Computed values

Calculations on the reaction O2* → 2 O* on Rh(111) precovered with 6.0 O per nm² (1.01 nm² cell) with harmonic transition-state theory on RPBE//rev-vdW-DF2 (remark: any barrier to entering the layer is left out) yield a log10 of the reactive sticking coefficient at 300 °C, neglecting site blocking by the layer of -4.0.